Simulation summary

ZrS2 (space group R-3m), (0001) surface, ending in S over Zr, S and S, from the bulk band edges
functional: DFT-HSE06
conduction band minimum below the vacuum level: 5.27 eV

Sc<sub>2</sub>CF<sub>2</sub> (space group P-3m1), carbon interstitial, optimal growth conditions for forming the defect
functional: r2SCAN+rVV10 with HSE06 band edges
formation energy (E<sub>F</sub> = E<sub>g</sub>/2): 2.54 eV

PdGeS3 (space group C2/m), N on S's site, site 4i at 0.13 0 0.97
functional: r2SCAN+rVV10 with HSE06 band edges
300 K emission peak width (FWHM) for capture of a CBM electron by the 0 charge state: 0.34 eV

K3Nd(PO4)2 (space group P21/m), O vacancy, site 2e at 0.94 0.25 0.9
functional: r2SCAN with HSE06 band edges
remark: further charges may be stable; The perfect crystal gains by a distortion that a defect or a carrier set off in another calculation, so it is probably unstable at 0 K, and these numbers are for the undistorted form
N<sub>unpaired</sub> (q = +2): 0.00
N<sub>unpaired</sub> (q = +1): 1
N<sub>unpaired</sub> (q = 0): 0.00

WO(PO4) (space group Pna21), (010) surface, ending in O2P over O
functional: r2SCAN+U
γ<sub>surf</sub>: 1.13 J/m²

η-carbide-type Ti<sub>4</sub>Ni<sub>2</sub>O, dilute Co impurity
functional: DFT-r2SCAN
remark: it replaces Ni
solution energy E<sub>sol</sub> at solute saturation: 0.16 eV
solute relaxation volume: -2.0 Å³ per solute atom
μ<sub>solute</sub>: -0.5 μB

Sc<sub>6</sub>MgIn(1 0 1) (space group P4/mmm), terminated by half a plane of ScMg, with 2 Sc beneath
functional: DFT-r2SCAN
averaged surface energy E<sub>surf</sub>: 1.35 J/m²
average of the principal surface stresses (mean of both faces, tension positive): 1.2 N/m

Fe5B2 (space group Cmmm), (001) surface, ending in half a plane of Fe over Fe2B2
functional: DFT-r2SCAN
isotropic surface stress f (tensile positive): 0.8 N/m

CoTaS4 (space group Pmn21)
functional: DFT-HSE06
calculated monolayer band gap: 0.62 eV

In3AlSb4 (space group I-42m), Mg on Al's site
functional: DD-RSH-CAM
ε(-/0) − E<sub>v</sub>: 0.02 eV
E<sub>c</sub> − ε(-/0): 0.89 eV

AgZnVO<sub>4</sub> (space group I-4), antisite zinc on the vanadium sublattice
functional: r2SCAN with HSE06 band edges
remark: further charges may be stable
ZPL position for electron capture by a center of charge 0: 2.10 eV
reorganization energy for electron capture by the q = 0 defect: 0.44 eV
mean phonon energy ħω for electron capture at q = 0: 54 meV
lower bound on the HR factor for electron capture at charge 0: 8.2
classical electron capture barrier ΔE<sub>b</sub> (initial charge 0): 1.55 eV
peak photon energy emitted if electron capture by the 0 charge state is radiative: 1.66 eV

Hf<sub>0.741</sub>Zr<sub>0.259</sub>Se<sub>2</sub> (space group P-3m1), random solid solution
functional: r2SCAN+rVV10
V/N: 25.3 Å³ per atom

Sc<sub>6</sub>SeS<sub>5</sub> (space group C2/m)
functional: DFT-r2SCAN
V/N: 18.1 Å³ per atom

La6SiSe3S2 (space group C2/m), (11-2) surface, ending in La6SiSe3S2 over La6SiSe3S2
functional: r2SCAN+rVV10
electron work function: 2.50 eV

ordered CdSnAs<sub>0.5</sub>P<sub>1.5</sub> (space group C2), vacancy on the arsenic sublattice
functional: r2SCAN+rVV10 with HSE06 band edges
remark: further charges may be stable
ε(-/0) − E<sub>v</sub>: 0.60 eV
E<sub>c</sub> − ε(-/0): 0.36 eV

MgTaIr<sub>2</sub>(1 0 1) (space group I4/mmm), Mg-terminated, with Ir beneath and, on the other side, Ir-terminated, with Ta beneath
functional: DFT-r2SCAN
averaged surface energy E<sub>surf</sub>: 2.42 J/m²
average of the principal surface stresses (mean of both faces, tension positive): 3.4 N/m